DFT results

[r2SCAN] LaYGa₂Al₂ in P3̄m1: ΔHf = -0.68 eV/atom
[r2SCAN] FeCo₅Ga₆ in Immm: ΔHf = -0.13 eV/atom
[r2SCAN] ZnHfO₃ in Pnma: ΔHf = -2.91 eV/atom
[PET-OMAD-S (machine-learned potential)] IrPt₂ in P3̄m1: ΔHf = 0.04 eV/atom